First-principles data

AlNb2C MAX phase in P6_3/mmc was studied in r2SCAN, where its thermal pressure coefficient along the a axis at room temperature equals 3.5 MPa/K, its thermal pressure slope ∂Pth/∂T along b at room temperature equals 3.5 MPa/K and its compressive thermal stress along c per unit temperature rise in a fixed cell at room temperature equals 3.3 MPa/K. Within r²SCAN+rVV10, Ga2TeS2 in I4_1md is found to have a thermal pressure coefficient along the a axis at room temperature of 0.86 MPa/K, a thermal pressure slope ∂Pth/∂T along b at room temperature of 0.86 MPa/K and a compressive thermal stress along c per unit temperature rise in a fixed cell at room temperature of 0.85 MPa/K. Within r²SCAN+rVV10, SnCdP2 chalcopyrite is found to have a thermal pressure coefficient along the a axis at room temperature of 0.95 MPa/K, a thermal pressure slope ∂Pth/∂T along b at room temperature of 0.95 MPa/K and a compressive thermal stress along c per unit temperature rise in a fixed cell at room temperature of 0.87 MPa/K. ordered MgSe0.5S0.5 in P3m1 was studied in r2SCAN, where its thermal pressure coefficient along the a axis at room temperature equals 0.98 MPa/K, its thermal pressure slope ∂Pth/∂T along b at room temperature equals 0.98 MPa/K and its compressive thermal stress along c per unit temperature rise in a fixed cell at room temperature equals 0.78 MPa/K. Within r2SCAN, TeO3 in R-3c is found to have a thermal pressure coefficient along the a axis at room temperature of 2.3 MPa/K, a thermal pressure slope ∂Pth/∂T along b at room temperature of 2.3 MPa/K and a compressive thermal stress along c per unit temperature rise in a fixed cell at room temperature of 2.9 MPa/K. Ni2HfSi2 in I4/mmm was studied in r2SCAN, where its thermal pressure coefficient along the a axis at room temperature equals 5.3 MPa/K, its thermal pressure slope ∂Pth/∂T along b at room temperature equals 5.3 MPa/K and its compressive thermal stress along c per unit temperature rise in a fixed cell at room temperature equals 4.2 MPa/K. Within r2SCAN, ordered Ge0.75Si0.25 in P-4m2 is found to have a thermal pressure coefficient along the a axis at room temperature of 1.2 MPa/K, a thermal pressure slope ∂Pth/∂T along b at room temperature of 1.2 MPa/K and a compressive thermal stress along c per unit temperature rise in a fixed cell at room temperature of 1.2 MPa/K. SiO2 in C222_1 was studied in r2SCAN, where its thermal pressure coefficient along the a axis at room temperature equals 1.0 MPa/K, its thermal pressure slope ∂Pth/∂T along b at room temperature equals -0.55 MPa/K and its compressive thermal stress along c per unit temperature rise in a fixed cell at room temperature equals -1.2 MPa/K. BaSi4O9 in P-6c2 was studied in r2SCAN, where its thermal pressure coefficient along the a axis at room temperature equals 1.5 MPa/K, its thermal pressure slope ∂Pth/∂T along b at room temperature equals 1.5 MPa/K and its compressive thermal stress along c per unit temperature rise in a fixed cell at room temperature equals 0.53 MPa/K. Within r2SCAN, ScGe2 in Cmcm is found to have a thermal pressure coefficient along the a axis at room temperature of 4.2 MPa/K, a thermal pressure slope ∂Pth/∂T along b at room temperature of 2.9 MPa/K and a compressive thermal stress along c per unit temperature rise in a fixed cell at room temperature of 4.0 MPa/K. RuCo in Pmma was studied in r2SCAN, where its thermal pressure coefficient along the a axis at room temperature equals 8.5 MPa/K, its thermal pressure slope ∂Pth/∂T along b at room temperature equals 6.8 MPa/K and its compressive thermal stress along c per unit temperature rise in a fixed cell at room temperature equals 7.2 MPa/K. Within r2SCAN, SrSi2O5 in Cmce is found to have a thermal pressure coefficient along the a axis at room temperature of 4.0 MPa/K, a thermal pressure slope ∂Pth/∂T along b at room temperature of 3.1 MPa/K and a compressive thermal stress along c per unit temperature rise in a fixed cell at room temperature of 3.5 MPa/K. Within r2SCAN, CuBa2O3 in Immm is found to have a thermal pressure coefficient along the a axis at room temperature of 3.1 MPa/K, a thermal pressure slope ∂Pth/∂T along b at room temperature of 4.0 MPa/K and a compressive thermal stress along c per unit temperature rise in a fixed cell at room temperature of 3.1 MPa/K. GaGd3O6 in Cmc2_1 was studied in r2SCAN, where its thermal pressure coefficient along the a axis at room temperature equals 3.5 MPa/K, its thermal pressure slope ∂Pth/∂T along b at room temperature equals 3.4 MPa/K and its compressive thermal stress along c per unit temperature rise in a fixed cell at room temperature equals 3.5 MPa/K. Within r²SCAN+U, PtNiSr3O6 in R-3c is found to have a thermal pressure coefficient along the a axis at room temperature of 4.4 MPa/K, a thermal pressure slope ∂Pth/∂T along b at room temperature of 4.4 MPa/K and a compressive thermal stress along c per unit temperature rise in a fixed cell at room temperature of 4.5 MPa/K. Within r2SCAN, WSc6O12 in R-3 is found to have a thermal pressure coefficient along the a axis at room temperature of 3.6 MPa/K, a thermal pressure slope ∂Pth/∂T along b at room temperature of 3.6 MPa/K and a compressive thermal stress along c per unit temperature rise in a fixed cell at room temperature of 4.2 MPa/K.